Simulation summary

formula & expt. & method & remark & result \\
\hline
cubic PbSe (100)/hexagonal BeO (10$\bar{1}$0) interface & - & r2SCAN+rVV10 & - & work of separation W$_{sep}$ 0.750 J m⁻²; shortest nearest-neighbor distance across the interface 2.52 Å; interface dipole potential -0.164 eV \\
cubic BaO (100)/zinc-blende BeTe (100) interface, lattice match 2 & - & r2SCAN+rVV10 & - & work of separation W$_{sep}$ 1.71 J m⁻²; shortest nearest-neighbor distance across the interface 1.50 Å; interface dipole potential -3.78 eV \\
cubic BaTe (100) with a cubic ScAl$_3$ (111) overlayer & - & r2SCAN+rVV10 with HSE06 band edges & this method failed a lab check: a barrier's change between two metals on one substrate & Schottky barrier to the conduction band 0.555 eV; Schottky barrier to the valence band 1.49 eV \\
cubic InSb (110) covered by cubic Ge (110) & the interface of Ge with InSb: valence band offset = 0 eV (in size, (110) face, amorphous Ge overlayer, photoemission), conduction band offset = 0.5 eV (Ge's edge is the higher, (110) face, amorphous Ge on InSb(110), photoemission) & r2SCAN+rVV10 with HSE06 band edges & - & ΔE$_v$ (film relative to the substrate) 0.409 eV; ΔE$_c$ (film relative to the substrate) 0.991 eV \\
cubic ZnSe (111)B covered by trigonal Ac$_2$O$_3$ (0001), lattice match 2 & - & r2SCAN+rVV10 with HSE06 band edges & - & ΔE$_v$ (film relative to the substrate) -0.603 eV; ΔE$_c$ (film relative to the substrate) 1.94 eV \\
monolayer Mo$_x$W$_{1-x}$Se$_2$ (x = 0.25) stacked on monolayer MoSeTe & - & HSE06 with r2SCAN's spin-orbit shift & - & calculated band gap E$_g$ of the bottom layer 1.59 eV; calculated band gap E$_g$ of the top layer 1.74 eV \\
cubic Nb$_3$Pt (100)/orthorhombic TlF$_3$ (101) interface & - & r2SCAN+rVV10 & - & shortest nearest-neighbor distance across the interface 1.92 Å; interface dipole potential -2.92 eV \\
orthorhombic Ru$_2$Si (010)/fluorite-type PtIn$_2$ (110) interface & - & r2SCAN+rVV10 & - & work of separation W$_{sep}$ 2.71 J m⁻²; shortest nearest-neighbor distance across the interface 2.45 Å; work function of the film minus that of the substrate 0.438 eV \\
orthorhombic TiGe$_2$ (111)/hexagonal LaGa$_2$ (10$\bar{1}$1) interface & - & r2SCAN+rVV10 & - & work of separation W$_{sep}$ 1.87 J m⁻²; shortest nearest-neighbor distance across the interface 2.48 Å; work function of the film minus that of the substrate 0.770 eV \\
rhombohedral ScCl$_3$ (0001) with a fcc Cu (111) overlayer & - & r2SCAN+rVV10 with HSE06 band edges & this method failed a lab check: a barrier's change between two metals on one substrate & Schottky barrier to the conduction band 1.00 eV; Schottky barrier to the valence band 4.15 eV \\
P42/nmc HgI2(001) on P63mc BeO(10-10) & - & r2SCAN+rVV10 with HSE06 band edges & - & ΔE$_v$ (film relative to the substrate) 1.73 eV; ΔE$_c$ (film relative to the substrate) -6.10 eV \\
cubic SiGe (110)/tetragonal SnO$_2$ (110) interface & - & r2SCAN+rVV10 & - & work of separation W$_{sep}$ 2.30 J m⁻²; shortest nearest-neighbor distance across the interface 1.68 Å; interface dipole potential -0.834 eV \\
zinc-blende AlSb (110) with a hexagonal NbSe$_2$ (0001) overlayer & - & r2SCAN+rVV10 with HSE06 band edges & this method failed a lab check: a barrier's change between two metals on one substrate & Schottky barrier to the conduction band 0.600 eV; Schottky barrier to the valence band 0.954 eV \\
cubic ScAs (100)/cubic InP (100) interface & - & r2SCAN+rVV10 & - & shortest nearest-neighbor distance across the interface 2.84 Å \\
interface of GaAs$_{1-x}$P$_x$ (x = 0.3125) with In$_x$Al$_{1-x}$P (x = 0.4375) on a (110) GaAs substrate & - & HSE06+SOC & - & ΔE$_c$ (second layer relative to the first layer) -0.00835 eV; ΔE$_v$ (first layer relative to the second layer) 0.700 eV; calculated band gap E$_g$ of the first layer 1.50 eV; calculated band gap E$_g$ of the second layer 2.20 eV \\
cubic MgS (100) covered by trigonal Ge$_2$As$_2$Te$_5$ (0001) & - & r2SCAN+rVV10 with HSE06 band edges & - & ΔE$_v$ (film relative to the substrate) 1.02 eV; ΔE$_c$ (film relative to the substrate) -2.36 eV \\